First-principles data

Formula  Space group  Functional  Result
Al7S10  R32  r²SCAN + SOC  valence-band spin splitting 5 meV; conduction-electron spin splitting 4 meV
Na4Ag2AsP  Amm2  r2SCAN  calculated VBM–CBM gap 1.01 eV
K4CrO5  I4  r2SCAN  ΔE<sub>hull</sub> 92 meV per atom; atomisation energy per atom 3.88 eV per atom; D<sub>calc</sub> 2.87 g/cm3
Fe<sub>5</sub>Ga<sub>7</sub>La  Imm2  r2SCAN  average QTAIM charge of La 1.36 e; average QTAIM charge of Fe -0.03 e; average QTAIM charge of Ga -0.17 e
Ge<sub>3</sub>Ni<sub>12</sub>Ti  P4/mmm  r2SCAN  plasma energy ħω_p 1.78 eV; RMS Fermi velocity 1.59 ×10⁵ m/s; ρ·λ 28.1 ×10⁻¹⁶ Ω m²; lowest Drude plasma frequency 1.54 eV; Drude plasma energy (maximum over directions) 1.89 eV; resistivity–mean free path product along the best axis 26.3 ×10⁻¹⁶ Ω m²
AgF<sub>3</sub>Zn  Pm-3m  r²SCAN + SOC  valence-band spin splitting 0.00 meV; valence-band spin-splitting strength α<sub>v</sub> 0.00 eV Å; conduction-electron spin splitting 0.00 meV; spin-splitting parameter α of the conduction band 0.00 eV Å
In<sub>2</sub>MgP<sub>2</sub>Pt<sub>7</sub>  I4/mmm  r2SCAN  modulus of the indium nuclear quadrupole coupling e²Qq/h 60.6 MHz; highest In NQR frequency 10.1 MHz; principal component of the electric field gradient at the phosphorus site -2.45 ×10²¹ V/m²; EFG asymmetry parameter η at the P site 0.00
Ca<sub>2</sub>InPt<sub>4</sub>Sb<sub>3</sub>  P-4m2  r2SCAN  N_3d(E<sub>F</sub>) of Ca in states/(eV·Ca atom) 0.37; N_5d(E<sub>F</sub>) of Pt in states/(eV·Pt atom) 0.36; N_5s(E<sub>F</sub>) of In in states/(eV·In atom) 0.090; N_5p(E<sub>F</sub>) of In in states/(eV·In atom) 0.42; N_5s(E<sub>F</sub>) of Sb in states/(eV·Sb atom) 0.060; N_5p(E<sub>F</sub>) of Sb in states/(eV·Sb atom) 0.46
ZnPt3O8  R-3m  HSE06  calculated E<sub>g</sub> (one spin channel) 3.60 eV
In2CrGeSe6  C2/c, monoclinic  r²SCAN+rVV10  m<sub>e</sub>* at 19° from a 1.4 m_e; effective mass of electrons along the crystallographic b axis 1.7 m_e; electron effective mass m<sub>e</sub>* at 19° from the (001) normal 2.2 m_e
KP<sub>3</sub>Zn<sub>4</sub>  R-3m  GW (G0W0@r²SCAN)  calculated direct band gap 1.46 eV; spectral weight of the quasiparticle peak at the VBM 0.77; QP renormalization factor Z<sub>CBM</sub> 0.78; calculated SOC-corrected band gap 1.29 eV; calculated lowest direct energy gap with spin–orbit effects 1.45 eV
CdO<sub>3</sub>Pd  R-3  HSE06  calculated direct band gap 2.64 eV; calculated SOC-corrected band gap 2.47 eV
C<sub>6</sub>Cl<sub>3</sub>Gd<sub>5</sub>  C2/m  r2SCAN  DOS at E<sub>F</sub> 0.24 per eV per atom
Br<sub>5</sub>CLa<sub>3</sub>  C2/c  HSE06  calculated VBM–CBM gap 3.01 eV
Zr6MnFe  Amm2  r2SCAN  calculated VBM–CBM gap 0.00 eV
C<sub>10</sub>H<sub>24</sub>Br<sub>3</sub>HgN  P-1  r²SCAN+rVV10  formation energy -0.24 eV per atom
CaMnO<sub>2</sub>  R-3m  r²SCAN+U shifted to the HSE06 gap  RI (long-wavelength limit) 1.94; electronic contribution to the dielectric constant 3.76; optical constant n at 589 nm 1.98; long-wavelength Δn 0.013; double refraction for 589 nm light 0.015; Abbe number 35
CoNi<sub>2</sub>Ti  P4/mmm  r2SCAN  N_3d(E<sub>F</sub>) of Ti in states/(eV·Ti atom) 0.11; N_3d(E<sub>F</sub>) of Co in states/(eV·Co atom) 0.68; N_3d(E<sub>F</sub>) of Ni in states/(eV·Ni atom) 0.41
cubic lead hafnate  -  r2SCAN  O 2p electron count per atom (filled states) 5.0; occupied O 2p band centre relative to the VBM -1.87 eV
Co<sub>5</sub>Ru  Cm  r2SCAN  J<sub>s</sub> 1.63 T; P(E<sub>F</sub>) -60 %
Ag2Cr2O7  P-1  r2SCAN  mean Bader atomic volume of silver 17.6 Å³; mean Bader atomic volume of chromium 7.1 Å³; mean Bader atomic volume of oxygen 13.8 Å³
YAuO2  P63/mmc  r²SCAN + SOC  valence-band spin splitting 0.00 meV; valence-band spin-splitting strength α<sub>v</sub> 0.00 eV Å; conduction-electron spin splitting 0.00 meV; spin-splitting parameter α of the conduction band 0.00 eV Å
Rb2BiF7  C2/c  r2SCAN  electron mass parallel to the c-axis 1.3 m_e; effective mass of electrons along the crystallographic b axis 1.3 m_e; conduction-band effective mass along the bc-plane normal 1.6 m_e
yttrium chromite (YCrO<sub>3</sub>)  Pnma  r²SCAN+U  average QTAIM charge of Y 2.24 e; average QTAIM charge of Cr 1.85 e; average QTAIM charge of O -1.36 e